Compound & Space group & System & Theory & Result & expt. \\
\hline
Fe2O3 & Pnnm & - & r2SCAN+U & largest atomic moment 3.82 μB; magnetisation 0.00 T; lead of parallel spins over the best other order -280.7 meV per magnetic atom & Fe2O3 (maghemite (γ)): saturation magnetisation = 0.528 T; Fe2O3 (α, corundum, R-3c): ordered moment = 5 μB (for Fe, approximate, neutron diffraction) \\
hexagonal LiSn$_{4}$(10$\bar{1}$0) & P$\bar{6}$m2, No. 187 & - & r2SCAN & surface energy 0.34 J/m2 & - \\
rhombohedral Co$_{3}$AlO$_{6}$ & R3, No. 146 & temperature: 300 & HSE06 & lattice thermal conductivity along c at 300 K by the Boltzmann equation in HSE06 74.29 W/(m K) & - \\
orthorhombic Ti$_{2}$ZnAl$_{3}$ & Cmmm, No. 65 & - & r2SCAN & energy of formation -0.43 eV/atom & - \\
monoclinic TlPb$_{2}$InSe$_{4}$ & C2/m, No. 12 & - & r2SCAN & density 7.53 g/cm³; energy above competing phases 37 meV/atom; cohesive energy 3.17 eV/atom & - \\
ZnBe4Se5 & R3m & - & r2SCAN & electronic permittivity by r2SCAN 5.73 & - \\
rhombohedral PbHgTi$_{2}$O$_{6}$ & R3, No. 146 & - & r2SCAN & theoretical least direct gap 2.18 eV & - \\
monoclinic GeWO$_{4}$ & C2/m, No. 12 & - & r2SCAN & energy of formation -1.94 eV/atom & - \\